{"compound": "(001)-oriented beta-SbO2 surface", "system": "d_slab = 3.9 Å", "method": "SevenNet-l3i5 (machine-learned potential)", "E_surf [J/m^2]": 0.67}
{"compound": "FeB", "space_group": "Pnma", "system": "(001) surface, 5.9 Å film", "experiment": "FeB (Pnma): work function = 3.6 eV", "method": "DFT (PBE)", "work function Φ [eV]": 4.71}
{"compound": "(11-20)-oriented Ba2N surface", "space_group": "R-3m", "system": "d_slab = 3.9 Å", "method": "DFT (r2SCAN)", "remark": "doubtful", "DOS near EF (about ±0.2 eV) [states/eV per atom]": 0.470}
{"compound": "B2NP", "space_group": "R3m", "system": "(11-20) surface, 5.8 Å film", "method": "DFT (PBEsol)", "E_surf [J/m^2]": 0.19}
{"compound": "(001)-oriented B1 VC surface", "system": "d_slab = 12.3 Å", "experiment": "VC (Fm-3m): mean surface energy = 1.35 J/m²", "method": "DFT (PBEsol)", "E_surf [J/m^2]": 1.49}
{"compound": "CaMgO4", "space_group": "P21/c", "method": "DFT (PBEsol)", "vt (polycrystal) [km s⁻¹]": 3.643, "θD from elastic constants [K]": 546.5}
{"compound": "Cd2Cl3Br", "space_group": "P3m1", "system": "O substituting for Br, 1 in 4", "method": "DFT-LDA", "net spin magnetisation per cell [μB]": 0.996, "largest local spin magnetic moment μ_spin [μB]": 0.621}
{"compound": "(001)-oriented anatase-type SnO2 surface", "system": "d_slab = 10.4 Å", "experiment": "bulk SnO2 (tetragonal, P42/mnm): band gap = 3.6 eV", "method": "LAK", "calculated bandgap energy [eV]": 0.26}
{"compound": "GaAl3P2Sb2", "space_group": "P-4m2", "system": "neutral antisite P on the Al sublattice (next to 2 P and 2 Sb), supercell of 32 atoms", "method": "DFT (PBE)", "mean radial displacement of the defect's first coordination shell (positive outward) [Å]": 0.037, "maximum change in position of a host atom [Å]": 0.089}
{"compound": "Ga4Se3S", "space_group": "Cm", "system": "2D sheet, 1 monolayer", "method": "PBEsol+D3+SOC", "remark": "doubtful", "CBM depth below vacuum [eV]": 3.79}
{"compound": "Hf3ZrN4", "space_group": "Pm-3m", "system": "O substitutional on N (next to 6 Hf), sublattice concentration 1/16", "method": "DFT-LDA", "remark": "doubtful: it includes the strain energy of another functional's geometry", "energy of substitution [eV]": -1.14}
{"compound": "MoGe2", "space_group": "Pnma", "system": "(001) surface, 12.8 Å film", "method": "rev-vdW-DF2", "work function Φ [eV]": 4.15}
{"compound": "(11-20)-oriented K4HgP2 surface", "space_group": "R-3m", "system": "d_slab = 14.0 Å", "method": "DFT (PBEsol)", "CBM depth below vacuum [eV]": 2.24}
{"compound": "WVO4", "space_group": "Cmmm", "method": "DFT (PBE)", "V/N [Å3/atom]": 10.9}
{"compound": "MnCoNi2", "space_group": "Pmmm", "method": "PW91", "DOS near EF (about ±0.2 eV) [states/eV per atom]": 0.806, "mean Fermi velocity ⟨vF⟩ [10⁵ m/s]": 2.997, "spin polarisation near the Fermi level [%]": -34.78, "largest local spin magnetic moment μ_spin [μB]": 3.301}
{"compound": "Sc3InN4", "space_group": "I4/mmm", "system": "neutral Sc vacancy (site 1 of 2), 32-atom supercell, elemental reference states", "method": "DFT (r2SCAN)", "remark": "doubtful: it includes the strain energy of another functional's geometry", "formation energy E_f [eV]": 9.82}
{"compound": "(110)-oriented FeNi2 surface", "space_group": "I4/mmm", "system": "d_slab = 8.9 Å", "method": "DFT (PBE)", "work function Φ [eV]": 4.63}
{"compound": "Au", "space_group": "Im-3m", "system": "(001) surface, 11.6 Å film", "experiment": "Au (Fm-3m): mean surface energy = 1.39 J/m² (at melting point)", "method": "revPBE", "remark": "doubtful: it includes the strain energy of another functional's geometry", "E_surf [J/m^2]": 0.81}
{"compound": "Ga6SeS5", "space_group": "Cm", "system": "2D sheet, 2-layer slab", "method": "PBE+D3(BJ)", "remark": "doubtful", "IP [eV]": 5.96}
{"compound": "Zn3Hg3S4Se2", "space_group": "P1", "method": "PET-OMAD-S (machine-learned potential)", "heat of formation [eV/atom]": -0.46}
{"compound": "In4TeSe2S", "space_group": "Cm", "method": "r2SCAN+D3(BJ)", "average spacing between neighboring layers [Å]": 8.546}
{"compound": "alpha-Sr2VO4", "system": "Bi substitutional on vanadium, sublattice concentration 1/5", "method": "DFT (PBEsol)", "DOS near EF (about ±0.4 eV) [states/eV per atom]": 0.267, "spin polarisation near the Fermi level [%]": 66.84, "net spin magnetisation per cell [μB]": 2.909, "largest local spin magnetic moment μ_spin [μB]": 0.510}
{"compound": "(11-20)-oriented InGaSb2 surface", "space_group": "P3m1", "system": "d_slab = 9.1 Å", "method": "DFT (PBE)", "CBM depth below vacuum [eV]": 3.82}
{"compound": "Ti2WMoAl12", "space_group": "I4/mmm", "system": "neutral Ti vacancy, supercell of 32 atoms", "method": "DFT (PBEsol)", "mean radial displacement of the defect's first coordination shell (positive outward) [Å]": -0.017, "maximum change in position of a host atom [Å]": 0.125}
{"compound": "ZrTaSnSe5S", "system": "2D sheet", "method": "DFT-LDA", "remark": "doubtful: it includes the strain energy of another functional's geometry", "enthalpy of mixing from the two-dimensional end members ZrTaSnS6 and ZrTaSnSe6 of the same structure type [meV/atom]": 1.857}
{"compound": "Sc2InAlN4", "space_group": "C2/m", "system": "Ga substitutional on Al, sublattice concentration 1/4", "method": "AM05", "remark": "doubtful: it includes the strain energy of another functional's geometry", "energy of substitution [eV]": 2.00}
{"compound": "(100)-oriented D023-ZrGa3 surface", "system": "d_slab = 10.0 Å", "method": "DFT (r2SCAN)", "remark": "doubtful: it includes the strain energy of another functional's geometry", "E_surf [J/m^2]": 1.41}
{"compound": "Ru7Ir3", "space_group": "P3m1", "method": "MACE-MPA-0 (machine-learned potential)", "heat of formation [eV/atom]": -0.02}
{"compound": "CeZrO2S2", "space_group": "R3m", "method": "SCAN", "calculated bandgap energy [eV]": 1.30}
{"compound": "hcp Al", "space_group": "P63/mmc", "method": "PBE+D3(BJ)", "remark": "doubtful", "DOS near EF (about ±0.4 eV) [states/eV per atom]": 0.373}
{"compound": "Mg3ZnO4", "space_group": "R-3m", "system": "neutral O vacancy (next to 3 Mg and 3 Zn), 32-atom cell", "method": "DFT (PBEsol)", "mean radial displacement of the defect's first coordination shell (positive outward) [Å]": -0.040, "maximum change in position of a host atom [Å]": 0.131}
{"compound": "SiC", "space_group": "P63/mmc", "system": "(10-10) surface, 7.4 Å film", "experiment": "SiC (hexagonal, P63mc): work function = 4.4 eV (300 K)", "method": "DFT (PBE)", "work function Φ [eV]": 5.99}